Calculated properties

At the DFT-r2SCAN level, Rb2NaHoF6 in I4/m shows an average on-site force constant of Rb of 31 N/m, an average on-site force constant of Na of 71 N/m, an average on-site force constant of Ho of 329 N/m and an average on-site force constant of F of 83 N/m. At the r²SCAN+rVV10 level, InGaAs2 in I-42d shows a single-axis rms displacement u_rms (In, 298 K) of 0.105 Å, a single-axis rms displacement u_rms (Ga, 298 K) of 0.099 Å and a single-axis rms displacement u_rms (As, 298 K) of 0.094 Å. According to HSE06 + spin-orbit coupling, Ag6SeSF2 in P1 has a Seebeck coefficient S of the undoped material in its most conductive direction at 900 K of -160 uV/K, a S (undoped, second-best conducting axis, 900 K) of -339 uV/K and a thermopower S at 900 K (undoped, direction of third-highest electrical conductivity) of -538 uV/K. According to DFT-r2SCAN, SrCaSn2O6 in Pmn21 (at 600 K) has a phonon frequency at 50% of cumulative κ_lat (grain size 100 nm) of 71 cm-1 and a phonon frequency at 90% of cumulative κ_lat (grain size 100 nm) of 458 cm-1. According to DFT-r2SCAN, magnesium arsenate in P2_1/c has a cv at 298 K of 0.652 kJ/(kg K). At the DFT-HSE06 level, ErPtSb in F-43m shows a Seebeck coefficient S of the undoped material at 600 K of 136 uV/K and a Seebeck coefficient S of the undoped material at 900 K of 148 uV/K. According to HSE06 + spin-orbit coupling, negative charge carriers (e⁻) in CaYCuSe2S in Cmcm has an absolute Seebeck coefficient S(T = 900 K) at doping level N = 1e+18 cm⁻³ of -582 uV/K, an absolute Seebeck coefficient S(T = 900 K) at doping level N = 1e+19 cm⁻³ of -384 uV/K, an absolute Seebeck coefficient S(T = 900 K) at doping level N = 1e+20 cm⁻³ of -196 uV/K and an absolute Seebeck coefficient S(T = 900 K) at doping level N = 1e+21 cm⁻³ of -62 uV/K. At the r²SCAN+rVV10 level, CrGeS3 in P2_1/m shows an arithmetic mean of the phonon frequencies of 229 cm-1, a Debye temperature θD from the average phonon frequency of 439 K, a largest gap in the vibrational density of states (VDOS) of 0 cm-1, a vibrational zero-point energy of 42.5 meV per atom and a cv at 298 K of 0.505 kJ/(kg K). According to DFT-r2SCAN, Li6CuB4O10 in P-1 (temp. 300 K) has a 3rd-order/2nd-order force ratio in percent for thermal displacements with classical statistics of 15, a percent of heat-carrying phonon scattering due to four-phonon processes of 27 and a 100 × κC/(κP + κC) of 16. At the DFT-HSE06 level, AgBiCuF6 in C2/c shows a high-frequency relative permittivity of 2.69, a refraction index of 1.64, a double refraction of 0.124, a sub-bandgap reflectance of 0.059 and an electronic polarizability volume of 11.7 Å³ per formula unit. According to HSE06 + spin-orbit coupling, p-type carriers in InAlS3 in Cmc2_1 has an absolute Seebeck coefficient S(T = 600 K) at doping level N = 1e+18 cm⁻³ of 752 uV/K, an absolute Seebeck coefficient S(T = 600 K) at doping level N = 1e+19 cm⁻³ of 554 uV/K, an absolute Seebeck coefficient S(T = 600 K) at doping level N = 1e+20 cm⁻³ of 357 uV/K and an absolute Seebeck coefficient S(T = 600 K) at doping level N = 1e+21 cm⁻³ of 173 uV/K. According to r²SCAN + spin-orbit coupling, AlTi4N3 in P6_3/mmc (remark: The undoped crystal's own electrons and holes change the coefficient by 10 μV/K or more up to 10²¹ per cm³ at 300 K, up to 10²¹ at 600 K and up to 10²¹ at 900 K, and the second set's often at heavier doping and lower temperature too. Those values, of which some even have their sign reversed, hang on the overlap, and on giving electrons and holes the same relaxation time. r2SCAN can close a real gap. HSE06 gives these bands no gap) has an undoped conductivity σ along lattice vector a divided by scattering time τ at 300 K of 53 ×10¹⁸ per Ω m s, an undoped conductivity σ along lattice vector a divided by scattering time τ at 600 K of 66 ×10¹⁸ per Ω m s and an undoped conductivity σ along lattice vector a divided by scattering time τ at 900 K of 79 ×10¹⁸ per Ω m s.